{"formula": "Ag3Pd3Sn2", "sg": "Pmm2", "xc": "DFT-PBE", "volume [Å³/atom]": 17.7}